K<sub>4</sub>PbI<sub>6</sub> [Pbam], keeping the Tl<sub>4</sub>PbI<sub>6</sub> lattice | HSE03 | theoretical band gap 3.60 eV